Simulation summary

barium tetragermanate-type BaSi4O9 (space group P321), point defect N_O, site 6g at 0.11 0.79 0.33
functional: r²SCAN with HSE06 band edges
remark: further charges may be stable
(+2/0) level relative to the valence band maximum: 1.14 eV
(+2/0) level's depth below the conduction band minimum: 5.31 eV
acceptor ionization energy (0/-1): 2.54 eV
(0/-1) level's depth below the conduction band minimum: 3.91 eV

Ruddlesden-Popper barium orthostannate (space group I4/mmm), point defect O_i
functional: hybrid DFT (HSE06)
(+1/0) level relative to the valence band maximum: 0.80 eV
donor ionization energy (+1/0): 3.57 eV
(0/-2) level relative to the valence band maximum: 2.82 eV
(0/-2) level's depth below the conduction band minimum: 1.56 eV

Na2Ba2UO2S4 (space group P-1), point defect O_S, site 2i at 0.1 0.2 0.62
functional: r²SCAN with HSE06 band edges
(+1/0) level relative to the valence band maximum: 0.51 eV
donor ionization energy (+1/0): 2.05 eV

Sc2SeS2 (space group Immm), point defect F_Se
functional: r²SCAN with HSE06 band edges
(+1/0) level relative to the valence band maximum: 2.11 eV
donor ionization energy (+1/0): 0.02 eV

ZrAuIn (space group F-43m), interstitial H
functional: hybrid DFT (HSE06)
remark: further charges may be stable
(+1/-1) level relative to the valence band maximum: 0.62 eV
(+1/-1) level's depth below the conduction band minimum: 0.06 eV

SrCaNF (space group R3m), point defect C_N
functional: r²SCAN with HSE06 band edges
remark: further charges may be stable
(+1/0) level relative to the valence band maximum: 1.24 eV
donor ionization energy (+1/0): 1.61 eV
acceptor ionization energy (0/-1): 2.01 eV
(0/-1) level's depth below the conduction band minimum: 0.84 eV

La3CuGeS7 (space group P63), point defect La_Cu
functional: DD-RSH-CAM
remark: further charges may be stable
(+2/0) level relative to the valence band maximum: 2.67 eV
(+2/0) level's depth below the conduction band minimum: 0.38 eV

Ba2WO3F4 (space group Cc), point defect Cl_O, site 4a at 0.06 0.41 0.18
functional: DD-RSH-CAM
(+1/0) level relative to the valence band maximum: 4.61 eV
donor ionization energy (+1/0): 2.79 eV
acceptor ionization energy (0/-1): 6.64 eV
(0/-1) level's depth below the conduction band minimum: 0.76 eV

wurtzite ZnS (space group P63mc), Al on Zn's site
functional: r²SCAN with HSE06 band edges
(+1/0) level relative to the valence band maximum: 3.40 eV
donor ionization energy (+1/0): 0.04 eV
experimental value: ZnS (phase not stated): defect level below the conduction band = 180 meV, or 0.18 eV (for Al, donor), defect level below the conduction band = 0.1 eV (for Al, donor, Al on Zn site)

Cu2HgGeSe2S2 (space group C2), interstitial H
functional: hybrid DFT (HSE06)
(+1/0) level relative to the valence band maximum: 0.76 eV
donor ionization energy (+1/0): 0.00 eV

Al2SiTe (space group I-42d), point defect Mg_Al
functional: hybrid DFT (HSE06)
remark: further charges may be stable
acceptor ionization energy (0/-1): 0.52 eV
(0/-1) level's depth below the conduction band minimum: 1.07 eV

Ca3B2N4 (space group Pnnm), point defect C_N, site 4g at 0.08 0.75 0
functional: r²SCAN with HSE06 band edges
(+1/0) level relative to the valence band maximum: 0.63 eV
donor ionization energy (+1/0): 2.94 eV
acceptor ionization energy (0/-1): 1.40 eV
(0/-1) level's depth below the conduction band minimum: 2.17 eV

Na2PtH6 (space group Fm-3m), Ag on Na's site
functional: hybrid DFT (HSE06)
(+4/+2) level relative to the valence band maximum: 0.41 eV
(+4/+2) level's depth below the conduction band minimum: 4.19 eV
(+2/0) level relative to the valence band maximum: 1.14 eV
(+2/0) level's depth below the conduction band minimum: 3.46 eV

α-tin selenide, point defect Li_Sn
functional: DD-RSH-CAM
acceptor ionization energy (0/-1): 0.00 eV
(0/-1) level's depth below the conduction band minimum: 0.96 eV

ZnGa2GeN4 (space group I-42m), point defect O_N
functional: hybrid DFT (HSE06)
(+1/0) level relative to the valence band maximum: 2.96 eV
donor ionization energy (+1/0): 0.03 eV

DyMoO4Cl (space group C2/m), point defect Mg_Dy
functional: hybrid DFT (HSE06)
remark: 4f levels left out
(+1/0) level relative to the valence band maximum: 0.65 eV
donor ionization energy (+1/0): 3.15 eV
acceptor ionization energy (0/-1): 1.16 eV
(0/-1) level's depth below the conduction band minimum: 2.64 eV

boron carbide (space group Cm), point defect N_C, site 2a at 0.57 0 0.92
functional: r²SCAN with HSE06 band edges
(+1/-1) level relative to the valence band maximum: 2.72 eV
(+1/-1) level's depth below the conduction band minimum: 1.08 eV

Ta9VO25 (space group I-4), point defect W_Ta, site 2a at 0 0 0
functional: DD-RSH-CAM
remark: further charges may be stable
(+1/0) level relative to the valence band maximum: 3.60 eV
donor ionization energy (+1/0): 1.69 eV

Zn2TaN3 (space group Cmc21), point defect N_i
functional: hybrid DFT (HSE06)
(-1/-3) level relative to the valence band maximum: 3.47 eV
(-1/-3) level's depth below the conduction band minimum: 0.03 eV

LiNbO3-type ZnSnO3 (space group R3c), Li on Zn's site
functional: DD-RSH-CAM
(+1/0) level relative to the valence band maximum: 1.61 eV
donor ionization energy (+1/0): 2.76 eV
acceptor ionization energy (0/-1): 1.78 eV
(0/-1) level's depth below the conduction band minimum: 2.59 eV

monoclinic gallium oxide, (Zn_Ga–S_O) defect complex
functional: PBE0
remark: S_O–Zn_Ga(+5) can rearrange into a lower defect; S_O–Zn_Ga(+5) has rearranged away from the named sites; S_O–Zn_Ga(+5) may not be converged; the host may rearrange around S_O–Zn_Ga(+5)
(+5/+3) level relative to the valence band maximum: 1.82 eV

strontium indium sulfide (space group Fddd), point defect H_i
functional: hybrid DFT (HSE06)
(+1/-1) level relative to the valence band maximum: 2.32 eV
(+1/-1) level's depth below the conduction band minimum: 0.90 eV

wurtzite beryllium selenide, point defect N_Se
functional: hybrid DFT (HSE06)
acceptor ionization energy (0/-1): 0.19 eV
(0/-1) level's depth below the conduction band minimum: 3.93 eV

SrZnPF (space group P4/nmm), point defect F_P
functional: hybrid DFT (HSE06)
remark: further charges may be stable
(+2/0) level relative to the valence band maximum: 0.41 eV
(+2/0) level's depth below the conduction band minimum: 1.30 eV